Calculated properties

Crystal  Symmetry  Method  Hydrostatic bulk modulus [GPa]
ZnSiN2  I-42d  r2SCAN, under hydrostatic pressure  217
CoAlO$_{3}$  #155  r2SCAN, under hydrostatic pressure  267
BiAl(BO3)2  #167  r2SCAN, under hydrostatic pressure  165
corundum-type cobalt(III) oxide  -  r2SCAN+U, under hydrostatic pressure  276
Na2TlVO4  I-42m  r2SCAN, under hydrostatic pressure  49